DFT results

Compound & Space group & System & Theory & Remark & Total magnetization of the cell [μ_B] & Maximum local spin moment [μ_B] \\
\hline
WZrBaN4 & P21/m & neutral zirconium vacancy defect (Vac_Zr), supercell of 28 atoms & DFT-PBEsol & doubtful: the cell isn't fully relaxed & 0.000 & 0.357 \\